DFT results

Hf2ZnCaO6 (Imm2, orthorhombic) | DFT-PBEsol | static dielectric constant 32.4